Crystal	Space group	Theory	Formation energy [eV atom⁻¹]
CoWS₂Se₂	P3̄m1	RPA@r²SCAN	-0.36
Ba4NiP	P2/m	DFT (PBEsol)	-0.35